gaseous NiF(acac), name: (acetylacetonato)fluoronickel / ωB97M-V//ωB97X-D3(BJ) (remark: not checked against measurements; spin-contaminated) / vertical ionization potential 9.23 eV
bare Pt(111), reaction Si(nPr)(OMe)3 → Si(nPr)(OMe)2* + OMe* (Si(nPr)(OMe)3 = trimethoxy(propyl)silane), 1.07 nm² cell / rev-vdW-DF2//r2SCAN+rVV10 (remark: r2SCAN+rVV10 missed its lab check on barriers; its electronic state is in doubt) / barrier height measured from the adsorbed state 0.76 eV / transition-state level, with the zero of energy at the separated reactants -0.32 eV
amorphous In-Ga-Zn oxide (In:Ga:Zn = 1:3:6), O atom (neighbours Zn at 1.93 Å (which has 4 O), Zn at 1.97 Å (4 O), Zn at 1.98 Å (3 O), Zn at 2.01 Å (3 O); 1.94 Å from the defect) at an O vacancy holding one H (charge -1; as H on metal; the missing O was bonded to 1 Ga and 3 Zn; nearest metals Zn at 1.4 Å, Zn at 1.4 Å, Zn at 1.6 Å, Zn at 3.4 Å and Zn at 3.4 Å) / LAK ΔSCF on r2SCAN geometries (remark: not checked against measurements; a learned potential made the glass; metals trap two of the electrons, and in HSE06 such forms are almost never as stable as charge +1; without the cell's charged background, about 0.2 eV higher per unit of positive charge) / O 1s core-level shift (CLS) from the mean O binding energy in the pristine film -1.14 eV
nitrogen-doped polar orthorhombic ZrO2 (space group Pca2_1), N on 3.12% of anion sites, compensating V_O on 1.56% of O sites, (001) thin film biaxially strained by -2%, Zr32O61N2 simulation cell, single-domain state, x_1 along the long axis, x_3 along P measured from fluorite / PBEsol (remark: not checked against measurements) / elastic stiffness coefficient c11 (Voigt notation) 424 GPa / elastic stiffness coefficient c22 (Voigt notation) 381 GPa / elastic stiffness coefficient c33 (Voigt notation) 406 GPa / elastic stiffness coefficient c23 (Voigt notation) 150 GPa / elastic stiffness coefficient c13 (Voigt notation) 138 GPa / elastic stiffness coefficient c12 (Voigt notation) 195 GPa
H-covered Si(001)-2×1, with one P atom just under the site, reaction Ge2H6(g) + H* → GeH3* + GeH4(g) (exchange with a surface group; the two bonds swap partners) at a surface Si atom, 2.36 nm² surface cell / HSE06-D3(BJ)//r2SCAN+rVV10 (remark: not checked against measurements; its electronic state is in doubt) / precursor-state adsorption energy before reaction (negative = bound) -0.52 eV / reaction energy from separated reactants to separated products -0.25 eV / E(adsorbed products) − E(separated reactants), before desorption -0.58 eV / desorption energy of the gaseous product 0.33 eV
interstitial nitrogen just below the ruthenium (0001) surface, weakest-bound N at 10.5 atoms/nm² (6/cell), most stable site at 2.15–4.3 Å depth, others still adsorbed / r2SCAN+rVV10 on rescaled rev-vdW-DF2 geometries (remark: the same calculation in rev-vdW-DF2 missed its lab check on pure metals; reference state: metastable, as a structure with two adatoms bonded lies lower) / relative energy (on-surface nitrogen taken as zero) 1.04 eV
Si(100)-(2×1), with one Cl on each dimer atom, etch step (*Ge)2SiCl2 + HCl(g) → (*Ge)SiCl3 + *GeH (HCl breaking the Si-Ge back bond; once the site has reacted with 1 Cl2; Ge in place of two of the site's Si neighbours), 1.18 nm² cell / RPBE//r2SCAN+rVV10 (remark: not checked against measurements; includes the strain of a crowded layer) / adsorption energy of the unreacted molecule (negative = exothermic) 0.09 eV / reaction energy referenced to the separated reactants 0.67 eV / ΔE_rxn (separated reactants → product, most favourable site found) -0.24 eV
the gas-phase reaction [FeCl3]2 → 2 FeCl3 / a collision-limit estimate on ωB97M-V//PBE0-D3(BJ) (remark: not checked against measurements; spin-contaminated; a ground state's spin is unsure) / upper bound on log10(k∞/s⁻¹) at 200 °C 3.2 / upper bound on log10(k∞/s⁻¹) at 300 °C 6.1 / upper bound on log10(k∞/s⁻¹) at 400 °C 8.2
clean α-Al2O3(0001) surface with an adsorbed Re_3 cluster, lowest in energy among the heaped or upright isomers / r2SCAN+rVV10 / closest Re···Re contact within the cluster 2.21 angstrom / shortest interatomic distance to O in the surface 2.07 angstrom / total Bader charge of the cluster -0.04 e / total Hirshfeld spin moment of the cluster 1.0 Bohr magnetons / E_adh (vs. isolated cluster at its as-adsorbed geometry, positive if bound) 5.33 eV
Al (Fm-3m), Ru-O pair (Ru on Al's site and interstitial O), 108-site supercell / r2SCAN (remark: not checked against measurements; may not be converged with the k-mesh; only an order of magnitude, with no vibrational entropy) / equilibrium log₁₀[c_pair/(c_1 c_2)] in dilute solution at 100 °C (c_1 and c_2 for unpaired atoms, all concentrations per host atom) 2.0 / equilibrium log₁₀[c_pair/(c_1 c_2)] in dilute solution at 400 °C (c_1 and c_2 for unpaired atoms, all concentrations per host atom) 1.7
a shorted capacitor of tetragonal (P4mm) BaTiO3 (001) between Ir-ended IrAl(001) electrodes, 16 cation planes thick, ending in TiO2 below and BaO above, CsCl-type IrAl strained to fit the film, abrupt single-domain model, polarized toward the top interface, at the interface that the polarization points toward / r2SCAN+rVV10 (remark: not checked against measurements; the electrode is strained by up to 6.2%) / d(outermost film cations–first electrode plane) 3.17 angstrom / interface-plane rumpling on the electrode side 0.04 angstrom / net Bader charge on the half of the electrode adjacent to the interface -2.36 e/nm² / avg. Bader charge, outermost film O -1.23 e / Δz_max of the film's O beyond its outermost cations -0.17 angstrom
[Zn(C6H4O2)2]²⁻(aq), distorted tetrahedral, singlet, ligand bound by 4 phenolic O; ligand, in any protonation state: catecholate / ωB97M-V/SMD//B3LYP-D4 with no outer waters / highest occupied MO energy -7.042 eV / LUMO energy level (E_LUMO, potentially a diffuse state) 1.005 eV / solvation energy from a continuum solvent model -694.6 kJ mol⁻¹ / molecular dipole moment referenced to the center of mass 0.04 D
isolated Li⁰–Ba⁰ atom pair, lowest state found, V(r)/(Z_1Z_2e²/4πε_0r) / scalar-relativistic r2SCAN (remark: not checked against measurements) / φ(r = 0.35 Å) 0.140 / φ(r = 0.4 Å) 0.116 / φ(r = 0.45 Å) 0.0983 / φ(r = 0.5 Å) 0.0835 / φ(r = 0.6 Å) 0.0603 / φ(r = 0.7 Å) 0.0438
gaseous ZrCp2, name: bis(cyclopentadienyl)zirconium / binary-encounter-Bethe (BEB) theory on Hartree-Fock orbitals with an ωB97M-V threshold (remark: not checked against measurements; Hartree-Fock's electronic state may differ from DFT's) / electron-impact ionization rate constant (Maxwellian EEDF, T_e = 2 eV) 3.5e-15 m³/s / electron-impact ionization rate constant (Maxwellian EEDF, T_e = 3 eV) 1.5e-14 m³/s / electron-impact ionization rate constant (Maxwellian EEDF, T_e = 5 eV) 6e-14 m³/s / electron-impact ionization rate constant (Maxwellian EEDF, T_e = 10 eV) 2.3e-13 m³/s
anatase TiO2 (I41/amd), interstitial Cr / r2SCAN with HSE06 band edges (remark: a lower state may be missing; an unsure finite-size correction) / E_ZPL (electron capture, initial charge +5) 2.45 eV / relaxation energy for electron capture in charge state +5 0.89 eV / average phonon energy for electron capture in charge state +5 86 meV / S (Huang–Rhys, lower bound) for e⁻ capture at q = +5 10.3 / classical energy barrier to non-radiative electron capture by the defect in charge state +5 0.68 eV / 300 K emission peak width (FWHM) for capture of a CBM electron by the +5 charge state 0.67 eV
baddeleyite-type hafnium oxide, boron incorporated on the oxygen sublattice, 4e Wyckoff site with mixed coordination by hafnium (3) and oxygen (1), ⟨d⟩ = 2.19 Å over all neighbours / HSE06 (remark: a further charge may be stable) / most positive stable charge 5 e / lowest stable net charge -3 e